First-principles data

Within r2SCAN, a neutral tantalum vacancy defect ($\mathrm{Va_{Ta}}$) in tantalum vanadium oxide Ta$_{9}$VO$_{25}$ (I$\bar{4}$) (8g site at (0.12, 0.68, 1.0), under Ta-rich conditions) is found to have an E$_{form}$ of 14.89 eV.

B vacancy in CaGe(BO3)2 (R-3) (in the growth that favours it most) was studied in r2SCAN with HSE06 band edges, where its defect formation energy at mid-gap equals 4.46 eV.

The (11$\bar{2}$0) surface of yttrium aluminum oxide Y$_{3}$AlO$_{6}$ (R$\bar{3}$) (terminated by a half-occupied layer of O over O and 2 Y, from the bulk band edges) was studied in r2SCAN, where its conduction band minimum below the vacuum level equals 0.27 eV.

A calcium vacancy defect (VCa) in calcium titanium oxide CaTi$_{2}$O$_{5}$ (Pbam) (in the growth regime where the defect forms most readily) was studied in r2SCAN with HSE06 band edges, where its defect formation energy at mid-gap equals 2.23 eV.